β-trisilicon tetranitride, zinc incorporated on the silicon sublattice, charge state 0, 2 unpaired spins | PBEsol (remark: its small supercell probably lowers the symmetry) | nearest-neighbor Zn–N distance (2 N atoms) 1.89 Å | d(Zn–N) for the 3rd–4th nearest N atoms 1.93 Å